Computed values

HSE predicts that Sr3Ga2O6 (I4/mmm) has a calculated electronic band gap of 2.85 eV. r²SCAN predicts that strontium chromium oxide (Sr3CrO6) (Cmc2_1) has an ε∞ of 4.72, a min ω_opt(Γ) of 33 cm^-1, a highest zone-centre vibrational frequency including the LO shift of 923 cm^-1 and an average frequency of the IR-active modes of 46 cm^-1.